Simulation summary

the gas-phase dissociation NHtBu → NtBu + H, parent molecule: tert-butylaminyl radical
functional: PBE0-D3(BJ)//ωB97X-D3(BJ)
remark: not checked against measurements
bond dissociation energy (BDE) at 0 K: 3.56 eV

gas-phase dissociation Cr(acac)3 → Cr(acac)2 + acac, acac: acetylacetonato
functional: r2SCAN-D4//ωB97X-D3(BJ)
remark: not checked against measurements
bond dissociation energy (BDE) at 0 K: 3.61 eV

YCl2 + SiH3 dissociation channel of the isolated Y(SiH3)Cl2 molecule
functional: PBE0-D3(BJ)//ωB97X-D3(BJ)
remark: not checked against measurements
bond dissociation energy (BDE) at 0 K: 2.39 eV

gas-phase dissociation SnEtCl3 → SnCl3 + C2H5
functional: r2SCAN-D4//ωB97X-D3(BJ)
remark: not checked against measurements
bond dissociation energy (BDE) at 0 K: 2.45 eV

gas-phase dissociation Zn(CH2Ph)Cl → Zn(CH2Ph) + Cl
functional: PBE0-D3(BJ)//ωB97X-D3(BJ)
remark: not checked against measurements
bond dissociation energy (BDE) at 0 K: 4.47 eV

HCOF → CHF + O (gas phase)
functional: B2GP-PLYP-D3(BJ)//ωB97X-D3(BJ)
remark: not checked against measurements
bond dissociation energy (BDE) at 0 K: 8.00 eV

gas-phase dissociation SeMe(vinyl) → SeMe + C2H3
functional: CCSD(T)//ωB97X-D3(BJ)
remark: not checked against measurements
bond dissociation energy (BDE) at 0 K: 3.11 eV

the gas-phase dissociation AlH2Et → AlHEt + H
functional: r2SCAN-D4//ωB97X-D3(BJ)
remark: not checked against measurements
bond dissociation energy (BDE) at 0 K: 3.42 eV

the gas-phase dissociation GaHI2 → GaI2 + H
functional: r2SCAN-D4//ωB97X-D3(BJ)
remark: not checked against measurements
bond dissociation energy (BDE) at 0 K: 2.93 eV

the gas-phase dissociation GaMe2(hfac) → GaMe(hfac) + CH3, hfac: hexafluoroacetylacetonato
functional: PBE0-D3(BJ)//ωB97X-D3(BJ)
remark: not checked against measurements
bond dissociation energy (BDE) at 0 K: 2.86 eV

gas-phase dissociation IrCp(CO)(CNMe) → IrCp(CNMe) + CO, CNMe: methyl isocyanide
functional: PBE0-D3(BJ)//ωB97X-D3(BJ)
remark: not checked against measurements; a ground state's spin is unsure
bond dissociation energy (BDE) at 0 K: 3.13 eV

dissociation of gaseous CaS into Ca and S atoms
functional: r2SCAN-D4//ωB97X-D3(BJ)
remark: not checked against measurements
bond dissociation energy (BDE) at 0 K: 3.95 eV

the gas-phase dissociation SnH2(SiH3) → SnH2 + SiH3
functional: B2GP-PLYP-D3(BJ)//ωB97X-D3(BJ)
remark: not checked against measurements
bond dissociation energy (BDE) at 0 K: 1.75 eV

SiF3 + SiH3 dissociation channel of the isolated Si(SiH3)F3 molecule
functional: B2GP-PLYP-D3(BJ)//ωB97X-D3(BJ)
remark: not checked against measurements
bond dissociation energy (BDE) at 0 K: 3.49 eV

CHBrI2 → CHBrI + I (gas phase)
functional: ωB97M-V//ωB97X-D3(BJ)
remark: not checked against measurements
bond dissociation energy (BDE) at 0 K: 1.86 eV

gas-phase dissociation AlMe(OEt) → Al(OEt) + CH3
functional: CCSD(T)//ωB97X-D3(BJ)
remark: not checked against measurements
bond dissociation energy (BDE) at 0 K: 1.33 eV